isolated Al adatom at the A-type step (square microfacet) of Zn(0001)
functional: transition-state theory on RPBE with r2SCAN+rVV10's prefactor
remark: the same calculation in r2SCAN+rVV10 missed its lab check on barriers; the adatom is metastable, as it's lower once it enters or rearranges the surface; only a scale, as the barrier is under 3 kT
hopping rate per path along the step edge, at its foot, at 400 °C: 2.8e+11 s⁻¹

a single Mo adatom at a B step (with a triangular microfacet) of Pd(111)
functional: transition-state theory on RPBE with PBEsol's prefactor
remark: the same calculation in r2SCAN+rVV10 missed its lab check on barriers; the adatom is metastable, as it's lower once it enters or rearranges the surface; functionals disagree on its spin; the slab's magnetism may be an artefact; the prefactor is assumed, and may be tenfold off
hopping rate per path along the step edge, at its foot, at 25 °C: 1.1e+09 s⁻¹
hopping rate per path along the step edge, at its foot, at 100 °C: 5.9e+09 s⁻¹
hopping rate per path along the step edge, at its foot, at 250 °C: 3.9e+10 s⁻¹
hopping rate per path along the step edge, at its foot, at 400 °C: 1.1e+11 s⁻¹